When Pd6Ag2S (Fm-3m) is calculated with anisotropic Eliashberg theory in r2SCAN, the anisotropic Eliashberg Tc (r2SCAN, with any spin-orbit correction) is 0.0 K.
When YB (#166) is calculated with anisotropic Eliashberg theory in r2SCAN, the anisotropic Eliashberg Tc (r2SCAN, with any spin-orbit correction) is 6.0 K.
When ScTi₄N₅ (#12) (spin-orbit: if heavy) is calculated with anisotropic Eliashberg theory in r2SCAN, the anisotropic Eliashberg Tc (r2SCAN, with any spin-orbit correction) is 6.3 K.
When Sc4P3S (I4/mmm) is calculated with anisotropic Eliashberg theory in r2SCAN, the anisotropic Eliashberg Tc (r2SCAN, with any spin-orbit correction) is 0.0 K.
We ran anisotropic Eliashberg theory in r2SCAN on ScTi₂N₂ (#71) and found that its anisotropic Eliashberg Tc (r2SCAN, with any spin-orbit correction) is 5.1 K.
We ran anisotropic Eliashberg theory in r2SCAN on Ti₃InO (#63) and found that its anisotropic Eliashberg Tc (r2SCAN, with any spin-orbit correction) is 0.0 K.
When BaPd2In3 (Cmcm) is calculated with anisotropic Eliashberg theory in r2SCAN, the anisotropic Eliashberg Tc (r2SCAN, with any spin-orbit correction) is 0.8 K.
We ran anisotropic Eliashberg theory in r2SCAN on LaScSi₃ (#63) and found that its anisotropic Eliashberg Tc (r2SCAN, with any spin-orbit correction) is 0.2 K.
When Y₂N (#166) is calculated with anisotropic Eliashberg theory in r2SCAN, the anisotropic Eliashberg Tc (r2SCAN, with any spin-orbit correction) is 1.5 K.
When ZrTi₂Ga₄ (#139) is calculated with anisotropic Eliashberg theory in r2SCAN, the anisotropic Eliashberg Tc (r2SCAN, with any spin-orbit correction) is 0.7 K.
When ZrNbC₂ (#12) (spin-orbit: if heavy) is calculated with anisotropic Eliashberg theory in r2SCAN, the anisotropic Eliashberg Tc (r2SCAN, with any spin-orbit correction) is 5.8 K.
We ran anisotropic Eliashberg theory in r2SCAN on CaTi₂N₃ (#71) and found that its anisotropic Eliashberg Tc (r2SCAN, with any spin-orbit correction) is 1.9 K.
When D022-TiGa₃ is calculated with anisotropic Eliashberg theory in r2SCAN, the anisotropic Eliashberg Tc (r2SCAN, with any spin-orbit correction) is 0.0 K.
When NiPdSi2 (Pmc21) is calculated with anisotropic Eliashberg theory in r2SCAN, the anisotropic Eliashberg Tc (r2SCAN, with any spin-orbit correction) is 0.1 K.
When Nb₃Mo (#225) is calculated with anisotropic Eliashberg theory in r2SCAN, the anisotropic Eliashberg Tc (r2SCAN, with any spin-orbit correction) is 6.6 K.
We ran anisotropic Eliashberg theory in r2SCAN on Zr₅C₄O (#166) and found that its anisotropic Eliashberg Tc (r2SCAN, with any spin-orbit correction) is 21.1 K.
When Zr₂CS MAX phase (#194) is calculated with anisotropic Eliashberg theory in r2SCAN, the anisotropic Eliashberg Tc (r2SCAN, with any spin-orbit correction) is 0.0 K.